{"compound": "MgLaCu2Ga2", "space_group": "P-3m1", "method": "r2SCAN", "E_f [eV per atom]": -0.4}
{"compound": "CdSe8W2Zn", "space_group": "P2, No. 3", "method": "LDA", "remark": "doubtful: it includes the strain energy of another functional's geometry", "E_f [eV per atom]": -0.2}